First-principles data

non-crystalline SiO₂ with 4.1 surface OH groups per square nanometer, reaction O-H* + HfCp2Cl2 → O-Hf(C5H5)2Cl* + HCl (HfCp2Cl2 = dichlorobis(cyclopentadienyl)hafnium) at a full inhibitor layer of acetic acid (bound by AcOH + OH* → C2H3O2* + H2O; 3.4 per nm²), 1.45 nm² periodic slab model | r²SCAN+rVV10 (remark: a spectator ligand has slipped on or left its metal; an unconfirmed saddle; one patch of a glass that a learned potential made; the slab has a lower form) | Bader partial charge on the reacting O atom in the transition-state structure -1.54 e | Bader partial charge on the reacting H atom in the transition-state structure 0.34 e | Bader partial charge on the reacting Hf atom in the transition-state structure 2.40 e | Bader partial charge on the reacting Cl atom in the transition-state structure -0.34 e
amorphous Al2O3 with 7.2 OH per nm², reaction Mo(CO)6 → Mo(CO)5* + CO at a full inhibitor layer of ethanethiol (bound by EtSH + OH* → C2H5S* + H2O; 4.5 per nm²), less one molecule per cell,, 1.11 nm² cell | r²SCAN+rVV10 (remark: one patch of a glass that a learned potential made; the slab has a lower form) | Bader partial charge on the reacting O atom in the transition-state structure -1.43 e | Bader partial charge on the reacting Mo atom in the transition-state structure 1.46 e | Bader partial charge on the reacting C atom in the transition-state structure 1.07 e